## MnPdZn2 [I4/mmm]
r²SCAN results
plasma frequency: 4.41 eV
√⟨v_F²⟩: 5.53 ×10⁵ m/s
ρλ: 15.2 ×10⁻¹⁶ Ω m²
smallest intraband plasma frequency: 4.36 eV
maximum Drude plasma frequency: 4.51 eV
resistivity–mean free path product along the best axis: 13.9 ×10⁻¹⁶ Ω m²

## Sr3YB24 [Pmmm]
r²SCAN results
plasma frequency: 2.92 eV
√⟨v_F²⟩: 8.42 ×10⁵ m/s
ρλ: 48.9 ×10⁻¹⁶ Ω m²
smallest intraband plasma frequency: 1.57 eV
maximum Drude plasma frequency: 3.44 eV
resistivity–mean free path product along the best axis: 35.2 ×10⁻¹⁶ Ω m²

## Ca5Ag2Al [I4/mcm]
r²SCAN results
plasma frequency: 2.56 eV
√⟨v_F²⟩: 3.48 ×10⁵ m/s
ρλ: 28.1 ×10⁻¹⁶ Ω m²
smallest intraband plasma frequency: 2.51 eV
maximum Drude plasma frequency: 2.65 eV
resistivity–mean free path product along the best axis: 27.9 ×10⁻¹⁶ Ω m²

## Mn2CoSn [Imm2]
r²SCAN results
plasma frequency: 2.50 eV
√⟨v_F²⟩: 2.43 ×10⁵ m/s
ρλ: 21.4 ×10⁻¹⁶ Ω m²
smallest intraband plasma frequency: 1.29 eV
maximum Drude plasma frequency: 3.30 eV
resistivity–mean free path product along the best axis: 13.0 ×10⁻¹⁶ Ω m²

## Sr6PdAu2 [Pnnm]
r²SCAN results
plasma frequency: 1.41 eV
√⟨v_F²⟩: 2.99 ×10⁵ m/s
ρλ: 79.9 ×10⁻¹⁶ Ω m²
smallest intraband plasma frequency: 1.21 eV
maximum Drude plasma frequency: 1.70 eV
resistivity–mean free path product along the best axis: 57.4 ×10⁻¹⁶ Ω m²

## Mn2NiZnN [P4/mmm]
r²SCAN results
plasma frequency: 2.69 eV
√⟨v_F²⟩: 2.62 ×10⁵ m/s
ρλ: 20.2 ×10⁻¹⁶ Ω m²
smallest intraband plasma frequency: 2.16 eV
maximum Drude plasma frequency: 3.50 eV
resistivity–mean free path product along the best axis: 12.7 ×10⁻¹⁶ Ω m²

## Ti6Mo5Ni [Cmmm]
r²SCAN results
plasma frequency: 4.88 eV
√⟨v_F²⟩: 3.70 ×10⁵ m/s
ρλ: 8.41 ×10⁻¹⁶ Ω m²
smallest intraband plasma frequency: 3.80 eV
maximum Drude plasma frequency: 6.01 eV
resistivity–mean free path product along the best axis: 6.06 ×10⁻¹⁶ Ω m²

## ordered Sr0.5Ca0.5AuGe [P-3m1]
r²SCAN results
plasma frequency: 4.25 eV
√⟨v_F²⟩: 7.21 ×10⁵ m/s
ρλ: 21.3 ×10⁻¹⁶ Ω m²
smallest intraband plasma frequency: 2.46 eV
maximum Drude plasma frequency: 4.90 eV
resistivity–mean free path product along the best axis: 16.7 ×10⁻¹⁶ Ω m²